DFT results

| Formula | System | Theory | Remark | Result |
|---|---|---|---|---|
| reaction Mo(N(CH3)2)2(NH2)* + H* → Mo(N(CH3)2)(NH2)* + HN(CH3)2* on Mo/N-terminated β-Mo2N(001) | - | optB88-vdW//rev-vdW-DF2 | the same calculation in rev-vdW-DF2 missed its lab check; the saddle is only one stage's, and another may be higher; DFT didn't follow the whole path | activation energy relative to the separately adsorbed reactants 1.57 eV |
| the gas-phase dissociative ionization e⁻ + ZnMe(SiCl3) → ZnMe⁺ + SiCl3 + 2 e⁻ | - | PBE0-D3(BJ)//ωB97X-D3(BJ) | not checked against measurements | minimum energy thermochemically required for the reaction at 0 K 10.30 eV |
| amorphous In-Ga-Zn oxide (In:Ga:Zn = 3:2:1) | H atom (neighbours Ga at 1.67 Å (which has 4 O), Ga at 1.70 Å (4 O); nearest O at 2.23 and 2.38 Å) at an O vacancy holding one H (charge -1; as H on metal; the missing O was bonded to 2 In and 2 Ga; nearest metals Ga at 2.0 Å, In at 2.1 Å, In at 2.2 Å, Ga at 2.2 Å and In at 3.5 Å) | HSE06 on r2SCAN geometries | such values missed their lab check, which had only other elements; a learned potential made the glass; metals trap two of the electrons, and in HSE06 such forms are almost never as stable as charge +1 | electric quadrupole coupling constant C_Q of the ²H nucleus 0.062 MHz; asymmetry ηQ of the quadrupole coupling tensor 0.73 |
| bare Mo(110) | reaction aniline → NHPh* + H* (by N-H scission), 1.12 nm² cell | rev-vdW-DF2//r2SCAN+rVV10 | not checked against measurements | reaction energy before product desorption, relative to the separated reactants, with the surface annealed -3.34 eV |
| Si | Ga_Si-Cᵢ complex, charge 0, spin 1/2, about C2v symmetry, nucleus: Si with 4 Si at 2.33 to 2.36 Å, 3.23 Å from the atom with the most spin, mean of 4 alike | HSE06 | the isotropic part lacks core polarization | smallest-magnitude principal value of the ²⁹Si hyperfine tensor -31.3 MHz; ²⁹Si A-tensor principal component of second-largest magnitude -32.3 MHz; silicon-29 hyperfine interaction along the principal axis of strongest coupling -44.1 MHz |
| AlN(10-10), with one F on each top Al and one H on each top N, after adsorbing 2.2 HF per nm² | removal of one surface atom as AlF3(g), 0.93 nm² supercell | HSE06//r2SCAN+rVV10 | not checked against measurements; a rebuilt layer, which a real surface needn't reach; an upper bound | lowest-energy removal cost among the sites examined, any ligands taken off the surface 4.22 eV |
| GaAs | Moᵢ, neutral defects at 1e20 cm⁻³ | PBEsol (partly with r2SCAN force constants) + T-matrix and Boltzmann transport | the same calculation in r2SCAN missed its lab check; from a small supercell, whose images affect the defect strongly; the force constants are rough | lattice thermal conductivity at 300 K with defect scattering from force-constant changes only (defect mass neglected) 19.1 W m-1 K-1 |
| Al(Me-amd)(C₂H₅)₂* → Al(C₂H₅)₂* + Me-amd* on Al/Sc-terminated Al₃Sc(111) | Me-amd: N,N'-dimethylacetamidinate | rev-vdW-DF2 | this method missed its lab check | forward activation barrier from the adsorbed reactant 0.22 eV; apparent activation barrier, referenced to the gas-phase reactant -1.22 eV |